Simulation summary

When subsurface F_i in ZrSi₂(021) (Si termination) (axes c < a < b, the most weakly bound atom of an adsorbed layer of 4.9 F atoms/nm² (3 per cell), with the others left on the surface, most stable site up to 2.58 Å deep) is calculated with rev-vdW-DF2 (remark: metastable, as a structure with another adatom moved lies lower), the largest atomic displacement in the host lattice caused by all the cell's fluorine atoms together is 0.65 angstrom and the lattice distortion energy of the host per cell, induced by all F atoms together is 1.91 eV.